Within LAK on r2SCAN geometries, an O atom (bonded to 4 In; 3.52 Å from the defect) at interstitial H (charge -1; as a hydroxyl; nearest metals Ga at 2.4 Å, In at 2.6 Å, In at 2.7 Å, Ga at 2.7 Å and Ga at 2.9 Å) in InGaZnO4 (amorphous, low density, 5.53 g/cm³) (remark: such values missed their lab check; a learned potential made the glass; metals trap two of the electrons, and in HSE06 such forms are almost never as stable as charge +1) is found to have a quadrupole coupling C_Q of ¹⁷O of -2.15 MHz.